Calculations on a two-dimensional structure of SnSeTe with r2SCAN+rVV10 yield a lattice constant a of 3.963 angstrom and a distance between the outermost atomic planes of 10.07 angstrom.
Calculations on the intermetallic Ag3CuAl2 (110) surface (P4mm, #99) (film 10.7 angstroms in thickness) with GAM (remark: doubtful: it includes the strain energy of another functional's geometry) yield a surface energy per unit area of 1.1 J m⁻².
With MACE-MPA-0 (machine-learned potential), we obtain for the (001) facet of SnHgS2 (tin mercury sulfide) (P-1, #2) (film 9.2 angstroms in thickness) a surface energy per unit area of 0.3 J m⁻².
With TASK, we obtain for the LaRhPdSbAs (100) surface (P4/nmm, #129) (film 8.9 angstroms in thickness) a calculated band gap of 0.0 eV.
Calculations on neutral interstitial La in La3SnO2 (lanthanum tin oxide) (I4/mmm, #139) (30-atom simulation cell, with respect to the elemental phases) with optPBE-vdW (remark: doubtful: it includes the strain energy of another functional's geometry) yield a ΔE_f of 3.5 eV.
With r²SCAN, we obtain for the Sn4SbP2 (10-11) surface (R-3m, #166) (film 10.5 angstroms in thickness) an electronic density of states near the Fermi level (within about 0.2 eV) of 0.365 states/eV per atom.
Calculations on Co substituting for W in omega-tungsten diboride (1 out of 16) with r2SCAN+rVV10 (remark: doubtful) yield an energy of substitution of 1.3 eV.
With GGA-PBEsol, we obtain for the ordered In0.6Al0.4P (110) surface (C2/m, #12) (film 14.1 angstroms in thickness) an electron work function of 4.9 eV.